DFT results

## ZnIrF6 in R-3
SevenNet-l3i5 (machine-learned potential) results
bulk modulus B0: 20 GPa